{"formula": "low-density a-InGaZnO4 model with ρ = 5.24 g·cm⁻³", "case": "O atom (bonded to 3 In and 1 Ga; to 2 In and 1 Ga without the defect; 2.65 Å from the defect) at interstitial H (charge -1; as H on metal; nearest metals Ga at 1.6 Å, In at 2.7 Å, Ga at 2.7 Å, Ga at 2.9 Å and Zn at 2.9 Å)", "xc": "HSE06 on r²SCAN geometries", "remark": "such values missed their lab check; a learned potential made the glass; usually not the lowest form at this charge", "¹⁷O C_Q [MHz]": 2.83}